{"formula": "AlInBaO4", "sg": "#107", "xc": "vdW-DF-cx", "electron effective mass m* [m_0]": 0.24}
{"formula": "Ta2PbO2F8", "sg": "#2", "xc": "rev-vdW-DF2", "remark": "doubtful", "electron effective mass m* [m_0]": 3.45}
{"formula": "MgGe3S2Se2", "sg": "#166", "xc": "r2SCAN meta-GGA", "remark": "doubtful", "electron effective mass m* [m_0]": 0.28}
{"formula": "InAuGeSe4", "sg": "#82", "case": "on the lattice of AgInGeSe4", "xc": "WC", "remark": "doubtful: the gap is so narrow that the bands may be inverted", "electron effective mass m* [m_0]": 0.04}
{"formula": "sodium hexafluorotantalate (NaTaF6)", "sg": "#132", "xc": "DFT (PBEsol)", "remark": "doubtful", "electron effective mass m* [m_0]": 6.36}
{"formula": "MoRb2OCl5", "sg": "#107", "xc": "r2SCAN meta-GGA", "remark": "doubtful", "electron effective mass m* [m_0]": 2.04}
{"formula": "Cs2GeCl3Br", "sg": "#107", "case": "on the lattice of Cs2SnCl3Br", "xc": "DFT-LDA", "electron effective mass m* [m_0]": 0.28}
{"formula": "Sc2Ca2O5", "sg": "#123", "xc": "DFT (PBEsol)", "electron effective mass m* [m_0]": 0.76}
{"formula": "TaLaSrBaO6", "sg": "#8", "case": "-1.5% uniaxial strain along [001]", "xc": "r2SCAN meta-GGA", "electron effective mass m* [m_0]": 0.87}
{"formula": "C18H8N4S2", "sg": "#12", "xc": "HSE06+D3(BJ)", "electron effective mass m* [m_0]": 1.54}
{"formula": "Bi4Au3AgO8", "sg": "#44", "xc": "DFT (PBEsol)", "electron effective mass m* [m_0]": 0.33}
{"formula": "H3GaNF3", "sg": "#39", "case": "+2.25% biaxial strain in the (010) plane, other dimensions held", "xc": "DFT (PBEsol)", "electron effective mass m* [m_0]": 0.55}
{"formula": "Bi4Mg4Ca3BaH4", "sg": "#107", "xc": "r2SCAN meta-GGA", "electron effective mass m* [m_0]": 0.34}
{"formula": "ZnHg2BeTe4", "sg": "#115", "xc": "MGGAC", "electron effective mass m* [m_0]": 0.15}
{"formula": "Bi4Se7S", "sg": "Cm", "case": "-2.4% uniaxial strain along [010], other dimensions held", "xc": "rev-vdW-DF2", "electron effective mass m* [m_0]": 0.23}
{"formula": "SnZrTiSe6", "sg": "Cm", "xc": "r2SCAN+rVV10", "remark": "doubtful: the gap is so narrow that the bands may be inverted", "electron effective mass m* [m_0]": 0.56}
{"formula": "β-gallium(II) sulfide", "sg": "#194", "case": "+0.75% uniaxial strain along [11-20]", "xc": "rev-vdW-DF2", "electron effective mass m* [m_0]": 0.18}
{"formula": "PtHfS4", "sg": "#1", "xc": "rev-vdW-DF2", "remark": "doubtful", "electron effective mass m* [m_0]": 0.78}
{"formula": "CSe2", "sg": "P42/mnm", "xc": "HSE06+D3", "electron effective mass m* [m_0]": 1.22}
{"formula": "CsGeO6Cl", "sg": "P312", "case": "+0.8% uniaxial strain along [11-20]", "xc": "r2SCAN+D3(BJ)", "electron effective mass m* [m_0]": 0.71}
{"formula": "pyrite-type GeN2", "case": "+1% biaxial strain in the (001) plane, other dimensions held", "xc": "r2SCAN meta-GGA", "electron effective mass m* [m_0]": 0.51}
{"formula": "GaCuBe2Te4", "sg": "#121", "xc": "DFT (PBEsol)", "electron effective mass m* [m_0]": 0.33}
{"formula": "SiH8", "sg": "#119", "case": "at 1 GPa", "xc": "vdW-DF", "electron effective mass m* [m_0]": 0.99}
{"formula": "Cs3SF", "sg": "#221", "xc": "DFT-LDA", "electron effective mass m* [m_0]": 0.25}